Calculated properties

When the etch step (*Ge)(*GeCl)(*Si)SiCl + H(g) → (*Ge)(*Si)SiHCl + *GeCl• (H• breaking the Si-Ge dimer bond, from the Si side) on Si0.5Ge0.5(100)-(2×1), with one Cl on each dimer atom (1.22 nm² cell) is calculated with r²SCAN+rVV10 (remark: one random arrangement of the alloy), the zero-point correction to the reaction energy (from the separated reactants to the product) is 0.20 eV.
We ran r²SCAN+rVV10 on the etch step (*O)Si(CH3)3 + HF(g) + NH3(g) → *OH + NH3(g) + SiF(CH3)3(g) (HF breaking the last Si-O back bond, with NH3 as the proton's relay) on α-cristobalite SiO2(101) with 4.9 single silanols per nm² (1.63 nm² cell) (remark: other bonds change too) and found that its zero-point correction to the reaction energy (from the separated reactants to the separated products) is 0.08 eV.
We ran r²SCAN+rVV10 on the etch step (*Si)2(*SiCl)Si• + HCl(g) → (*Si)2(*SiCl)SiCl + H(g) (the dangling bond taking Cl from HCl) on Si(100)-(2×1), with one Cl on each dimer atom (1.18 nm² cell) and found that its zero-point correction to the reaction energy (from the separated reactants to the separated products) is -0.14 eV.